Simulation summary

| crystal | symmetry | system | functional | result |
|---|---|---|---|---|
| Ta4N5 | I4/m, tetragonal | uniaxial strain ∥ [100]: -4.5%, transverse dimensions constant | SCAN+rVV10 | D(E) averaged from about 0.2 eV below to about 0.2 eV above EF 0.149 states/eV per atom |
| Ti3CrCN | Amm2, orthorhombic | parallel spin alignment | DFT (LDA) | volume 11.3 Å³/atom |
| carbon diselenide | Cmce, orthorhombic | - | r2SCAN+rVV10 | onset of the high-absorption region (α ≥ 10/μm) 2.515 eV; reflectivity R(λ = 589 nm) 25.55 %; real part of the complex refractive index at 589 nm 3.044; extinction coefficient k at 589 nm 0.002; real part of the complex refractive index at 193 nm 1.353; extinction coefficient k at 193 nm 0.513 |
| L11 PtCu | - | -0.5% [11-20] uniaxial strain | EAM (force field) | total energy per atom referenced to zero strain 0.138 meV per atom; uniaxial tensile stress (negative in compression) -0.693 GPa |